Calculated properties

[r²SCAN+rVV10] Ga2Ni4YLa [P-6m2], copper-on-nickel substitution (Cu_Ni) (next to 3 Ga, 1 La, 3 Ni and 3 Y), 1 in every 16 substituted: substitution energy = 0.24 eV
[r2SCAN] CoFeSb4 [P2/m], neutral antisite iron on the antimony sublattice (Fe_Sb) (next to 2 Co and 1 Fe), 24 atoms per supercell, pure elements as reference (remark: doubtful: it includes the strain energy of another functional's geometry): formation energy = 2.20 eV
[HSE06] VCu3SSe3 [R3m]: formation energy = -0.64 eV per atom
[r2SCAN] Ag3Sn [I4/mmm], Cd substituting for Ag (site 1 of 2), 1 in 24: density of states within about 0.4 eV of the Fermi level = 0.288 states/eV per atom
[MS2] Ge4Si3C3 [Cm], neutral germanium vacancy defect (v_Ge) (next to 1 C), 30-site supercell (remark: doubtful: the moment doesn't fit the electron count, so bands are partly filled on this k-mesh): computed gap between filled and empty levels = 0.000 eV
[HSE06] PdNaO6I [P312], sulfur-on-oxygen substitution (S_O), with 16.7% sulfur: computed widest gap near the Fermi level = 2.533 eV, computed gap between filled and empty levels = 2.533 eV
[PBEsol+SOC] Al3NiCo2 [P3m1], (11-20) surface plane, film 4.0 angstroms in thickness: computed band gap = 0.00 eV
[LDA] Sn5SSe4 [C2/m], (1 0 0) surface plane, film 6.0 angstroms in thickness: ionization potential = 5.03 eV